Calculated properties

| formula | space group | functional | density of states within about 0.2 eV of the Fermi level [states/eV per atom] |
|---|---|---|---|
| barium aluminum silicide Ba2AlSi3 | Imm2, No. 44 | optB88-vdW | 0.471 |